Computed values

According to r2SCAN+rVV10, Al_V⁰ in VAlO4 (Pnc2) (24 atoms/cell) has a net spin moment of the cell of 2 μB and a largest spin moment on one atom of 0.522 μB.